{"formula": "indium(II) sulfide", "sg": "No. 166", "case": "biaxially strained by -3% in the (0001) plane, cell otherwise fixed", "xc": "PET-OMAD-S+D3(BJ) (machine-learned potential)", "lowest zone-centre optic mode frequency (negative when imaginary) [cm^-1]": 64.55}
{"formula": "V2In", "sg": "No. 139", "case": "+3% strain along [001], no Poisson relaxation", "xc": "DFT-PBEsol", "phonon-limited in-plane resistivity ρ_ab at 300 K [μΩ-cm]": 12.48, "phonon-limited electrical resistivity ρ_c at 300 K [μΩ-cm]": 85.33, "electron-phonon coupling constant λ": 0.271, "electron MFP at 300 K [nm]": 7.177}
{"formula": "SrMg2P2", "sg": "No. 164", "xc": "DFT-PBEsol", "C33 [GPa]": 101.7, "C44 [GPa]": 48.25, "polycrystalline Poisson's ratio ν (Hill average)": 0.203, "polycrystalline longitudinal elastic wave velocity v_l [km/s]": 6.296, "polycrystalline shear wave velocity [km/s]": 3.845, "Debye temperature (elastic) [K]": 446.1}
{"formula": "scandium orthotantalate", "sg": "No. 15", "case": "-3.6% equibiaxial strain in (001)", "xc": "DFT-PBEsol", "total energy per atom referenced to zero strain [meV/atom]": 24.62, "average in-plane stress (tensile positive) [GPa]": -10.60}
{"formula": "TlK4CuO2S", "sg": "No. 123", "xc": "HISS+SOC", "calculated bandgap [eV]": 2.5}
{"formula": "zirconium(IV) selenide", "sg": "No. 166", "xc": "r²SCAN+D3(BJ)", "density [g/cc]": 5.332, "avg. NN distance r_NN [Å]": 2.689, "lattice constant a [Å]": 3.787, "c [Å]": 37.50, "average nearest-neighbor distance at the 3-coordinate Se site [Å]": 2.689, "expt.": "ZrSe2 (hexagonal, P-3m1): density = 5.48 g/cm³"}
{"formula": "CsAg3Se2", "sg": "P-3m1", "xc": "DFT-HSE06", "calculated minimum direct band gap [eV]": 3.102}
{"formula": "Sn8Si7C", "sg": "No. 160", "xc": "DFT-PBEsol", "formation enthalpy [eV/atom]": 0.3}
{"formula": "SnSi3", "sg": "No. 156", "case": "-3% [0001] uniaxial strain", "xc": "MS2", "calculated minimum direct band gap [eV]": 0.407}
{"formula": "Sr2Sb2O5", "sg": "No. 12", "xc": "N12", "B_0 [GPa]": 41}
{"formula": "Bi4O7", "sg": "No. 2", "case": "+2% equibiaxial strain in (001)", "xc": "DFT-PBEsol", "total energy per atom referenced to zero strain [meV/atom]": 5.068, "average in-plane stress (tensile positive) [GPa]": 2.456}
{"formula": "Zr3Zn", "sg": "No. 139", "xc": "PET-OMAD-S (machine-learned potential)", "formation enthalpy [eV/atom]": -0.1}